Calculated properties

With GGA-PBE, we obtain for the (11-20) surface of LaH2F in P6/mmm (4.1 Å film) an ionization energy of 4.75 eV.
Calculations on the (112̄0) Al1 Ga2 N3 surface in P3m1 (4.7 Å thin film) with DFT-LDA yield an ionization energy of 5.64 eV.
Calculations on the (112̄0) Al1 Ga1 In1 P3 surface in P3m1 (7.9 Å thin film) with WC yield an ionization energy of 5.47 eV.
Calculations on the (100) ordered Ga₀.₂Al₀.₈As surface in I4̄ (9.0 Å thin film) with GGA-PBEsol yield an ionization energy of 4.93 eV.
Calculations on the (112̄0) Al2 As3 In1 surface in P3m1 (8.2 Å thin film) with GGA-PBE yield an ionization energy of 5.21 eV.
With GGA-PBEsol, we obtain for the (112̄0) wurtzite aluminium nitride surface in P6₃mc (4.7 Å thin film) an ionization energy of 5.43 eV. When AlN (P63mc) is measured, the ionisation energy is 9.5 eV (air-exposed epitaxial film, unchanged after sputter and anneal, synchrotron ARUPS).
Calculations on a (110) thin film of lithium chloride (LiCl) (film thickness ~7 Å) with r²SCAN yield an ionization energy of 7.12 eV.
With GGA-PBE, we obtain for the (100) surface of Na2HgO2 in I4/mmm (3.5 Å film) an ionization energy of 3.11 eV.
Calculations on the (100) ordered Si₀.₅Ge₀.₅ surface in Imm2 (3.9 Å film with H-terminated surfaces) with GGA-PBEsol yield an ionization energy of 4.98 eV.
Calculations on the (111) c-elemental silicon surface (9.5 Å film with H-terminated surfaces) with GGA-PBEsol yield an ionization energy of 4.79 eV.
Calculations on an atomically thin sheet of P1 S3 Zn1 in C2/m (number of layers: 2) with HSE06@PBE yield an ionization energy of 6.70 eV.
With r²SCAN, we obtain for an atomically thin sheet of ordered Bi₂Te₀.₅S₂.₅ an ionization energy of 6.55 eV.